Compound & Symmetry & System & Method & Volume [Å³/atom] \\
\hline
FePt2Ni & Pmmm & uniaxially strained by -2.4% along [001] & EAM (force field) & 12.7 \\